{"formula": "Ga₄P₃As", "sg": "Amm2, orthorhombic", "case": "+2.25% [100] uniaxial strain", "xc": "GFN1-xTB (tight binding)", "volume per atom [Å³/atom]": 23.1}